formula & case & functional & remark & segregation energy ΔE$_{seg}$ from a bulk Mo substitutional site (negative if bound) [eV] \\
\hline
bcc Mo Σ5 (310)[001] symmetrical tilt grain boundary with F impurity & most favorable interstitial site, 1 solute per 0.78 nm² of boundary & r²SCAN & this method missed its lab check & -2.37 \\